Benchmark for B20 PdAl

### Lattice constant a
| source | value | notes |
|---|---|---|
| r²SCAN | 4.864 Å | calculated |
| GGA-PBE | 4.905 Å | calculated |
| GGA-PBEsol | 4.85 Å | calculated |
| experiment | 4.867 Å | FeSi type (B20), high-temperature phase |